SnGeSe2 (space group P21/m) by rev-vdW-DF2 -> energy relative to the P21/c order 8.905 meV/atom
CaMgO$_{4}$ (space group P2$_{1}$/c), ordering with P-1 symmetry, 67% of pairs unlike by TM -> energy relative to the P21/c order 0 meV/atom